Bi2Sb2Te5Se, free-standing 2D crystal by PBE -> enthalpy of mixing from the two-dimensional end members BiSbTe3 and BiSbSe3 of the same structure type 5.258 meV per atom
FeSb2 (No. 58) by WC (remark: doubtful) -> electronic density of states near the Fermi level (within about 0.2 eV) 0.451 states/eV per atom